1. C (space group Fd-3m), Y on C's site, charge +2, spin 3/2, about C3v symmetry, nucleus: C with 4 C at 1.52 to 1.54 Å, 3.62 Å from the atom with the most spin, mean of 3 alike: DFT-HSE06 (remark: the ground state is unsure) principal ¹³C hyperfine value (smallest in size) 3.30 MHz, principal ¹³C hyperfine value (middle in size) 3.45 MHz, principal ¹³C hyperfine value (largest in size) 5.64 MHz, core-polarization part of the isotropic ¹³C hyperfine coupling -0.60 MHz
2. 4H-silicon carbide, complex formed by O incorporated on the C sublattice and Ti incorporated on the Si sublattice (O_C–Ti_Si), 4H polytype, charge +1, spin 1/2, on the hexagonal site of C and the quasi-cubic site of Si, about Cs symmetry, nucleus: C with 3 Si at 1.83 to 1.85 Å and 1 Ti at 2.00 Å, 2.0 Å from the atom with the most spin, mean of 2 alike: DFT-HSE06 principal ¹³C hyperfine value (smallest in size) -9.45 MHz, principal ¹³C hyperfine value (middle in size) -10.8 MHz, principal ¹³C hyperfine value (largest in size) -11.8 MHz, core-polarization part of the isotropic ¹³C hyperfine coupling 2.45 MHz